First-principles data

## TiNbO₄ (I4₁md, tetragonal)
r²SCAN results
magnetic moment per atom: 0.2 μB per atom

## CdAlSiAs₃ (P2₁, monoclinic)
r²SCAN results
magnetic moment per atom: 0.0 μB per atom

## La₂GeTe (R3̄m, rhombohedral)
r²SCAN+rVV10 results
magnetic moment per atom: 0.0 μB per atom

## Sc₃IrO₆ (R3̄, rhombohedral)
r²SCAN+rVV10 results
magnetic moment per atom: 0.0 μB per atom

## SbBrF₂ (P2₁, monoclinic)
r²SCAN+D4 results
magnetic moment per atom: 0.0 μB per atom

## Sr₁₆Al₈Ta₃Nb₅O₄₈ (R3̄m, rhombohedral)
HSE results
magnetic moment per atom: 0.0 μB per atom

## MgP₂ (Pna2₁, orthorhombic)
r²SCAN+rVV10 results
magnetic moment per atom: 0.0 μB per atom

## Cs₂CdGeSe₄ (C2/c, monoclinic)
r²SCAN+rVV10 results
magnetic moment per atom: 0.0 μB per atom

## YCdSnSbO₇ (Imma, orthorhombic)
r²SCAN results
magnetic moment per atom: 0.0 μB per atom

## BaBeSiSe₄ (Ama2, orthorhombic)
r²SCAN results
magnetic moment per atom: 0.0 μB per atom

## RaBa₂PbTe₄ (Cmmm, orthorhombic)
r²SCAN results
magnetic moment per atom: 0.0 μB per atom

## LiPdCrO₄ (Imma, orthorhombic)
r²SCAN+U results
magnetic moment per atom: 0.1 μB per atom

## Pb₄S₇ (C2, monoclinic)
optB86b-vdW results
magnetic moment per atom: 0.0 μB per atom

## WB₂S₄ (P3, trigonal)
r²SCAN+rVV10 results
magnetic moment per atom: 0.0 μB per atom

## BaY2S4 (Pnma)
r²SCAN results
magnetic moment per atom: 0.0 μB per atom

## Ta₁₀Ga₅GeC₂ (P1, triclinic)
r²SCAN results
magnetic moment per atom: 0.0 μB per atom